{"compound": "Ga2AlP2Sb", "space_group": "Cm", "system": "(010) surface, 6.0 Å film", "method": "DFT-LDA", "E_vac − E_VBM [eV]": 5.3}
{"compound": "Fe₂Pd₈Au", "space_group": "C2/m", "method": "DFT (r2SCAN)", "ΔHf [eV/atom]": -0.1}